When lutetium substituting for tantalum in Ba₂LaO₆Ta [R3̄] (sublattice concentration 1/4) is calculated with optB88-vdW (remark: doubtful: it includes the strain energy of another functional's geometry), the energy of substitution is 3.99 eV.

When chromium substituting for magnesium in bridgmanite (MgO₃Si) [Pnma] (sublattice concentration 1/8) is calculated with TM (remark: doubtful: it includes the strain energy of another functional's geometry), the energy of substitution is 4.01 eV.

We ran MACE-MPA-0 (machine-learned potential) on zirconium substituting for hafnium in Ge₄HfNi₂Ti [P4mm] (sublattice concentration 1/4) and found that its energy of substitution is -0.27 eV.

When Ge substituting for Ga (site 3 of 3) in a sheet of InGa3Se4 (1 in 12) is calculated with PBEsol+D3(BJ) (remark: doubtful: it includes the strain energy of another functional's geometry), the energy of substitution is 1.53 eV.

When Ag substituting for Cu in SrPt2CuGa [I-4m2] (1 in 5) is calculated with SevenNet-0 (machine-learned potential), the energy of substitution is 0.23 eV.

When titanium substituting for chromium in CrTa₂ [I4/mmm] (sublattice concentration 1/9) is calculated with r²SCAN, the energy of substitution is 0.31 eV.

We ran LDA on lead substituting for barium in Ba₂O₆SnTi [Fm3̄m] (sublattice concentration 1/8) and found that its energy of substitution is 4.80 eV.

We ran r²SCAN on As substituting for S (site 7 of 10) in Ta3S5 [P1] (1 in 20) and found that its energy of substitution is 2.21 eV.

We ran MS2 on hydrogen substituting for oxygen (site 3 of 3) in beta-O₂Se [Pmc2₁] (sublattice concentration 1/16) (remark: doubtful: it includes the strain energy of another functional's geometry) and found that its energy of substitution is 2.30 eV.

When P substituting for N in Nb2WCN2 [P-6m2] (1 in 8) is calculated with r²SCAN, the energy of substitution is 2.12 eV.

When cadmium substituting for aluminum in AlAs₂In₅P₄ [Pm] (sublattice concentration 1/4) is calculated with MS1 (remark: doubtful: it includes the strain energy of another functional's geometry), the energy of substitution is 1.90 eV.

When rhodium substituting for scandium in rock-salt NSc (sublattice concentration 1/27) is calculated with PBEsol, the energy of substitution is 4.62 eV.

When nitrogen substituting for carbon in CHf₂Mg [R3̄m] (sublattice concentration 1/13) is calculated with r²SCAN+SOC (remark: doubtful: it includes the strain energy of another functional's geometry), the energy of substitution is -1.50 eV.

We ran r²SCAN+D3(BJ) on zinc substituting for indium in InPS₂Se₂ [P1] (sublattice concentration 1/6) and found that its energy of substitution is 1.06 eV.

When niobium substituting for manganese (next to 7 Al and 5 Mn) in γ2-Al₈Mn₅ [R3m] (sublattice concentration 1/10) is calculated with MACE-MPA-0 (machine-learned potential), the energy of substitution is 0.37 eV.

When indium substituting for palladium (site 2 of 3) in Al₃La₂Pd₄Si [P4̄m2] (sublattice concentration 1/16) is calculated with PBEsol, the energy of substitution is 1.03 eV.

When gallium substituting for silicon in Mn₅Si₃ [P6₃/mcm] (sublattice concentration 1/12) is calculated with r²SCAN (remark: doubtful: the cells may be in different spin or electronic states, so their differences needn't come from the stated change), the energy of substitution is -8.98 eV.

When Ga substituting for Ni (next to 8 Al, 5 Ni and 1 Ru) in RuCo2Ni3Al6 [Pmm2] (1 in 6) is calculated with PET-OMat-S (machine-learned potential), the energy of substitution is 1.69 eV.

When beryllium substituting for lithium (site 2 of 2) in hexagonal LiO (sublattice concentration 1/16) is calculated with LDA (remark: doubtful: it includes the strain energy of another functional's geometry), the energy of substitution is -0.94 eV.

We ran MACE-MPA-0 (machine-learned potential) on C substituting for P (site 3 of 3) in InAl4P3Sb2 [Cm] (1 in 9) and found that its energy of substitution is 1.77 eV.

We ran LDA on carbon substituting for nitrogen (next to 3 Ga and 1 In) in As₂Ga₃InN₂ [R3m] (sublattice concentration 1/8) (remark: doubtful: it includes the strain energy of another functional's geometry) and found that its energy of substitution is 1.72 eV.

When germanium substituting for indium in AlCu₂InTe₄ [I4̄] (sublattice concentration 1/5) is calculated with PBEsol, the energy of substitution is 1.11 eV.

When ruthenium substituting for cobalt in Al₃CoPd₂ [P4/mmm] (sublattice concentration 1/4) is calculated with r²SCAN, the energy of substitution is -0.64 eV.

When gallium substituting for germanium (site 6 of 8) in Ge₈Si₃Sn [P1] (sublattice concentration 1/16) is calculated with r²SCAN, the energy of substitution is 0.21 eV.